DFT results

According to r2SCAN+rVV10, HfO2:(La,P) in the polar Pca2₁ phase, on 6.25% and 6.25% of cation sites respectively (stress-free, one quasi-random Hf28La2P2O64 cell) (remark: the polar phase is strongly distorted) has a volume/cation of 34.31 Å^3 and a ⟨δ_polar⟩ of the anions from fluorite sites of 0.206 angstrom.

According to r2SCAN+rVV10, the polar Pca2₁ phase of HfO2 with 6.25 cat.% Ce ((001) film at +3% biaxial strain, one quasi-random Hf30Ce2O64 cell, uniform polarization reversal with the polar and spacer layers swapping roles) has a saddle-point volume per cation site of 35.25 Å^3 and a calculated bandgap (at the transition state) of 2.29 eV.